Calculated properties

Calculations on gaseous InI (name: indium monoiodide) with G0W0@ωB97X-D3(BJ)//ωB97X-D3(BJ) (remark: not checked against measurements) yield a binding energy of occupied level 2, counted from the highest, with levels of like energy grouped of 9.4 eV, a binding energy of occupied level 3, counted from the highest, with levels of like energy grouped of 12.6 eV, a binding energy of occupied level 4, counted from the highest, with levels of like energy grouped of 20.1 eV and a binding energy of occupied level 5, counted from the highest, with levels of like energy grouped of 25.0 eV.

Calculations on gaseous SbMe2(NHtBu) (name: (tert-butylamido)dimethylantimony) with G0W0@ωB97X-D3(BJ)//ωB97X-D3(BJ) (remark: not checked against measurements) yield a binding energy of occupied level 2, counted from the highest, with levels of like energy grouped of 8.6 eV, a binding energy of occupied level 3, counted from the highest, with levels of like energy grouped of 10.6 eV, a binding energy of occupied level 4, counted from the highest, with levels of like energy grouped of 11.2 eV, a binding energy of occupied level 5, counted from the highest, with levels of like energy grouped of 12.0 eV, a binding energy of occupied level 6, counted from the highest, with levels of like energy grouped of 13.0 eV and a binding energy of occupied level 7, counted from the highest, with levels of like energy grouped of 13.0 eV.

With G0W0@ωB97X-D3(BJ)//ωB97X-D3(BJ), we obtain for gaseous AlFCl2 (name: dichlorofluoroaluminium) (remark: not checked against measurements) a binding energy of occupied level 2, counted from the highest, with levels of like energy grouped of 12.8 eV, a binding energy of occupied level 3, counted from the highest, with levels of like energy grouped of 13.1 eV, a binding energy of occupied level 4, counted from the highest, with levels of like energy grouped of 14.0 eV, a binding energy of occupied level 5, counted from the highest, with levels of like energy grouped of 15.3 eV, a binding energy of occupied level 6, counted from the highest, with levels of like energy grouped of 15.8 eV and a binding energy of occupied level 7, counted from the highest, with levels of like energy grouped of 17.4 eV.